When non-plasma ALD of iridium on (111)-oriented iridium with CH3CH(CH3)OH dosed after each (MeCp)Ir(CHD) pulse (doses: 10 Pa for 2 s then 100 Pa for 10 s, with 5 s purges, chd: 1,3-cyclohexadiene) is calculated with a mean-field microkinetic model on optB88-vdW//rev-vdW-DF2 (worse than guessing on published processes) (remark: this model missed its lab check; the model has no sink for the precursor's carbon, so any that stays limits growth; no growth of Ir, with solid C favoured; that may be false, as this functional puts deposition too far uphill), the net Ir gain per ALD cycle at a substrate temperature of 100 °C is 0.00 atoms/nm², the net Ir gain per ALD cycle at a substrate temperature of 200 °C is 0.00 atoms/nm², the net Ir gain per ALD cycle at a substrate temperature of 300 °C is 0.00 atoms/nm² and the net Ir gain per ALD cycle at a substrate temperature of 400 °C is 0.00 atoms/nm².